Calculated properties

BEEF-vdW gives the (100) surface of Fe4Pt3Pd2 (C2/m) (8.0 Å film) (remark: doubtful) a spin polarisation near the Fermi level of -72.26 %.
r2SCAN predicts that PrNiGe2 (Cmcm) has a spin polarisation near the Fermi level of 44.13 % and a largest spin moment on one atom of 1.967 μB.
PBEsol gives the Mg3Sc4Rh(110) surface (P4/mmm, #123) (6.9 Å slab) (remark: doubtful) a spin polarisation near the Fermi level of 2.33 % and a largest spin moment on one atom of 0.103 μB.
PBEsol gives the NdP5(001) surface (P2_1/m, #11) (10.4 Å slab) (remark: doubtful: the run may have ended in a false, metastable or unconverged electronic or spin state) a spin polarisation near the Fermi level of 88.36 %.
r2SCAN gives a Zr atom occupying a Co lattice site in full-Heusler MnCo2Al (1 of 16 replaced) a spin polarisation near the Fermi level of 1.09 %, a net spin moment of the cell of 38.06 μB and a largest spin moment on one atom of 3.153 μB.
HSE06 gives the (110) surface of Zr4CoAg (P4/mmm) (4.5 Å film) (remark: doubtful: the cells may be in different spin or electronic states, so their differences needn't come from the stated change) a spin polarisation near the Fermi level of 34.08 %.
SOGGA gives a Fe atom occupying a Mg lattice site in MgSc3S (Pm-3m, #221) (1 of 8 replaced) a spin polarisation near the Fermi level of -3.36 %, a net spin moment of the cell of 1.322 μB and a largest spin moment on one atom of 2.174 μB.
HSE06 predicts that the Pt3Ni5(110) surface (P4/mmm, #123) (3.8 Å slab) has a spin polarisation near the Fermi level of -20.21 % and a largest spin moment on one atom of 1.317 μB.